Crystal & Case & Theory & Remark & Stable charge across the gap of Si [e] \\
\hline
O vacancy near the interface of SiO2 on Si(001) under 1.5% biaxial compression & 0.3 Å into the Si from interface 1, at a site bonded to 2 Si & r²SCAN & one site in one model; shallow levels aren't counted & 0.00 \\
O vacancy near the interface of La-doped HfO2/SiO2 on Si(001) & 0.2 Å into the amorphous HfO2 from interface 2, the first interface of SiO2 with HfO2 & HSE06 & one site in one model; shallow levels aren't counted; includes a wider rearrangement of the stack; a lower structure may be missing & 2 \\
Si2=N• dangling bond near the Si$_{3}$N$_{4}$/Si(001) interface & 3.4 Å into the amorphous Si3N4 from interface 1 & TASK & one site in one model; shallow levels aren't counted & -1 \\
Si dangling bond (backed by two N and one O) with added OH near the interface of Si4O5N2 on Si(001) & 4.1 Å into the amorphous Si4O5N2 from interface 1 & r²SCAN & one site in one model; shallow levels aren't counted; a lower structure may be missing & 0.00 \\
Si dangling bond (backed by three Si) with added OH near the interface of HfO2 on Si(001) & 0.6 Å into the Si from interface 1, the upper (001) face of Si against HfO2 & r²SCAN & one site in one model; shallow levels aren't counted; a lower structure may be missing & 0.00 \\